Computed values

1. TaNbW3 (I4mm): DFT (r2SCAN) e-ph resistivity at 300 K (I ∥ ab) 4.391 μΩ cm, c-axis ρe-ph at 300 K 6.626 μΩ cm, λep 0.216, average distance an electron travels between collisions at 300 K 19.18 nm
2. CaZnAl6 intermetallic (#123): DFT (r2SCAN) e-ph resistivity at 300 K (I ∥ ab) 23.93 μΩ cm, c-axis ρe-ph at 300 K 37.63 μΩ cm, λep 0.416, average distance an electron travels between collisions at 300 K 8.774 nm
3. AuAg3 intermetallic (#139): DFT (r2SCAN) e-ph resistivity at 300 K (I ∥ ab) 2.593 μΩ cm, c-axis ρe-ph at 300 K 2.427 μΩ cm, λep 0.162, average distance an electron travels between collisions at 300 K 38.54 nm
4. lanthanum tin nitride (LaSnN) (#129): DFT (r2SCAN) (remark: doubtful) e-ph resistivity at 300 K (I ∥ ab) 42.59 μΩ cm, c-axis ρe-ph at 300 K 826.1 μΩ cm, λep 0.868, average distance an electron travels between collisions at 300 K 2.381 nm
5. Y3ScIr4 (P4/mmm): DFT (r2SCAN) (remark: doubtful) e-ph resistivity at 300 K (I ∥ ab) 3.652 μΩ cm, c-axis ρe-ph at 300 K 2.311 μΩ cm, λep 0.079, average distance an electron travels between collisions at 300 K 55.55 nm
6. zirconium tungsten aluminum carbide (ZrWAlC) (#164): DFT (r2SCAN) e-ph resistivity at 300 K (I ∥ ab) 24.29 μΩ cm, c-axis ρe-ph at 300 K 132.0 μΩ cm, average distance an electron travels between collisions at 300 K 6.962 nm
7. BaPtCu intermetallic (#187): DFT (r2SCAN) e-ph resistivity at 300 K (I ∥ ab) 9.164 μΩ cm, c-axis ρe-ph at 300 K 32.87 μΩ cm, λep 0.161, average distance an electron travels between collisions at 300 K 16.82 nm
8. Sc3CuAl3Si2 (P-62m): DFT (r2SCAN) e-ph resistivity at 300 K (I ∥ ab) 24.53 μΩ cm, c-axis ρe-ph at 300 K 50.13 μΩ cm, λep 0.361, average distance an electron travels between collisions at 300 K 6.583 nm
9. trigonal BaSi2 (#164): DFT (r2SCAN) e-ph resistivity at 300 K (I ∥ ab) 27.86 μΩ cm, c-axis ρe-ph at 300 K 48.41 μΩ cm, λep 0.343, average distance an electron travels between collisions at 300 K 9.233 nm
10. Ni3InSn2 intermetallic (#191): DFT (r2SCAN) e-ph resistivity at 300 K (I ∥ ab) 18.88 μΩ cm, c-axis ρe-ph at 300 K 3.924 μΩ cm, λep 0.149, average distance an electron travels between collisions at 300 K 19.61 nm
11. Ti2HfZn intermetallic (#139), on the lattice of Ti2NbZn: DFT-PBEsol e-ph resistivity at 300 K (I ∥ ab) 37.66 μΩ cm, c-axis ρe-ph at 300 K 41.85 μΩ cm, λep 0.257, average distance an electron travels between collisions at 300 K 5.995 nm
12. lanthanum scandium sulfide (LaScS2) (#160): DFT (r2SCAN) e-ph resistivity at 300 K (I ∥ ab) 26.00 μΩ cm, c-axis ρe-ph at 300 K 59.87 μΩ cm, λep 0.164, average distance an electron travels between collisions at 300 K 11.91 nm
13. β-YAl3 (R-3m): DFT-PBEsol e-ph resistivity at 300 K (I ∥ ab) 17.39 μΩ cm, c-axis ρe-ph at 300 K 16.74 μΩ cm, λep 0.272, average distance an electron travels between collisions at 300 K 11.97 nm
14. niobium cobalt phosphide (NbCoP) (#189): DFT (r2SCAN) e-ph resistivity at 300 K (I ∥ ab) 102.6 μΩ cm, c-axis ρe-ph at 300 K 89.83 μΩ cm, λep 0.454, average distance an electron travels between collisions at 300 K 2.718 nm
15. lanthanum zinc oxide (La2ZnO2) (#139): DFT (r2SCAN) (remark: doubtful) e-ph resistivity at 300 K (I ∥ ab) 52.33 μΩ cm, average distance an electron travels between collisions at 300 K 4.079 nm
16. Zr4AgZn intermetallic (#123): DFT (r2SCAN) e-ph resistivity at 300 K (I ∥ ab) 54.67 μΩ cm, c-axis ρe-ph at 300 K 78.43 μΩ cm, λep 0.577, average distance an electron travels between collisions at 300 K 2.933 nm
17. Hf4Ga2CN (P-3m1), on the lattice of Ti4Ga2CN: DFT (r2SCAN) e-ph resistivity at 300 K (I ∥ ab) 17.25 μΩ cm, c-axis ρe-ph at 300 K 20.07 μΩ cm, λep 0.287, average distance an electron travels between collisions at 300 K 9.306 nm
18. iridium boride (IrB) (#129): DFT-PBEsol e-ph resistivity at 300 K (I ∥ ab) 11.86 μΩ cm, c-axis ρe-ph at 300 K 29.71 μΩ cm, λep 0.340, average distance an electron travels between collisions at 300 K 8.237 nm
19. SrMg2PtGa (I4mm): DFT (r2SCAN) e-ph resistivity at 300 K (I ∥ ab) 17.75 μΩ cm, c-axis ρe-ph at 300 K 11.77 μΩ cm, λep 0.389, average distance an electron travels between collisions at 300 K 8.796 nm
20. RePt3 intermetallic (#139): DFT (r2SCAN) e-ph resistivity at 300 K (I ∥ ab) 8.724 μΩ cm, c-axis ρe-ph at 300 K 22.33 μΩ cm, λep 0.334, average distance an electron travels between collisions at 300 K 7.660 nm
21. hafnium gallium nitride (Hf2GaN) (#160): DFT (r2SCAN) e-ph resistivity at 300 K (I ∥ ab) 19.67 μΩ cm, c-axis ρe-ph at 300 K 39.01 μΩ cm, λep 0.390, average distance an electron travels between collisions at 300 K 7.164 nm
22. Y2Ru3Ni intermetallic (#166): DFT (r2SCAN) e-ph resistivity at 300 K (I ∥ ab) 27.19 μΩ cm, c-axis ρe-ph at 300 K 147.4 μΩ cm, λep 0.509, average distance an electron travels between collisions at 300 K 6.810 nm
23. NbPdAl (P63/mmc): DFT-PBEsol e-ph resistivity at 300 K (I ∥ ab) 69.21 μΩ cm, c-axis ρe-ph at 300 K 17.58 μΩ cm, λep 0.716, average distance an electron travels between collisions at 300 K 2.812 nm
24. ordered WNbGe0.5Si3.5 (#99): DFT (r2SCAN) e-ph resistivity at 300 K (I ∥ ab) 13.19 μΩ cm, c-axis ρe-ph at 300 K 45.78 μΩ cm, λep 0.207, average distance an electron travels between collisions at 300 K 12.91 nm